Computed values

- YAu3Ga2 in C2/m, (110) surface, 8.5 Å film: mBEEF electronic density of states near the Fermi level (within about 0.2 eV) 0.437 states/eV per atom
- GaAlB₂As₄ in No. 38, Hg-for-Ga substitution (Hg_Ga), 1 in 4: TASK (remark: doubtful) total spin magnetic moment of the cell 0.222 μB, max. atomic spin moment m_s 0.032 μB
- Ti2CO in I41/amd: DFT (PBEsol) E_form -1.9 eV/atom
- Y₂CI₂ in No. 164: rVV10 m_h* (harmonic average over directions) 0.454 m0
- V₅Mo₂ in No. 12, (100) surface plane, 9.0 Å film: vdW-DF2 electronic density of states near the Fermi level (within about 0.2 eV) 1.068 states/eV per atom
- GdNiAl in No. 189, Lu-for-Gd substitution (Lu_Gd), 1 in 9: hybrid DFT (HSE06) electronic density of states near the Fermi level (within about 0.4 eV) 0.525 states/eV per atom, spin polarization near the Fermi level 3.97 %, total spin magnetic moment of the cell 58.71 μB, max. atomic spin moment m_s 7.160 μB
- Sc₃Pd₁₂Al in No. 123: rMS-RPBEl electronic density of states near the Fermi level (within about 0.4 eV) 0.698 states/eV per atom
- GaAl2N3 in P4/nmm, P substituting for N (next to 5 Al and 1 Ga), 1 in 24: MACE-MPA-0+D3(BJ) (machine-learned potential) energy of substitution 4.8 eV
- TaAu, slab model of the (101) surface, about 12 Å thick ({111} on the underlying cubic axes), with Zr for the outermost Ta: DFT (PBEsol) electronic density of states near the Fermi level (within about 0.2 eV) 0.769 states/eV per atom
- SrYO₄ in No. 12: DFT (r2SCAN) atomic volume 15 Å³/atom
- BaRu₂Sb₂ in No. 69: DFT (PBEsol) (remark: doubtful: it relaxed to a cell whose proportions differ from the given one's by over 8%) electronic density of states near the Fermi level (within about 0.4 eV) 0.450 states/eV per atom
- PdBiTe in No. 198: optB88-vdW electronic density of states near the Fermi level (within about 0.4 eV) 0.451 states/eV per atom
- Ge₆SnSi₃C₆ in No. 6: PET-OMat-S+D3(BJ) (machine-learned potential) E_form 0.4 eV/atom
- SrMg11Ni in C2/m, neutral Mg-on-Ni antisite, 52-atom cell: hybrid DFT (HSE06) electronic density of states near the Fermi level (within about 0.4 eV) 0.443 states/eV per atom
- Ba₂CoTaO₆ in No. 225, W-for-Ta substitution (W_Ta), 1 in 4: AM05 electronic density of states near the Fermi level (within about 0.4 eV) 0.424 states/eV per atom, spin polarization near the Fermi level -59.16 %, total spin magnetic moment of the cell 14.2 μB, max. atomic spin moment m_s 2.750 μB
- Mo₂Ir₅Pt in No. 38, neutral Ir monovacancy (V_Ir) (site 2 of 3), 32-atom cell, from the pure elements: PET-OMAD-S (machine-learned potential) E_f 2.3 eV
- CaNiCN, slab model of the (100) surface, about 9 Å thick (on the ordered crystal's own axes), with Pb for the outermost Ca: MS-B86bl WF 3.7 eV
- LaY₄Ag in No. 123, (110) surface plane, 10.1 Å film: HISS+SOC calculated energy gap 0.0 eV
- AlNbO₄ (aluminum niobate) in No. 13, (001) surface plane, 12.2 Å film: DFT-LDA E_vac − E_VBM 7.0 eV
- BaYF₅ in No. 15, Cl-for-F substitution (Cl_F) (2-fold site), 1 in 20: hybrid DFT (HSE06) calculated largest E_g near the Fermi energy 8.456 eV, calculated occupied-unoccupied gap 8.456 eV
- Pt₄In₇Fe in No. 38, middle pair: DFT (PBEsol) (remark: doubtful) pair interaction energy (negative = attractive) -0.112 eV
- MnSn₄TeSe₄ in No. 87: hybrid DFT (HSE06) max. atomic spin moment m_s 4.518 μB
- CdGa₂GeO₆ in No. 15, (001) surface plane, 10.5 Å film: DFT (r2SCAN) E_vac − E_VBM 7.2 eV
- SiS in C2/m: DFT-LDA (remark: doubtful: it relaxed to a cell whose proportions differ from the given one's by over 8%) atomic volume 22 Å³/atom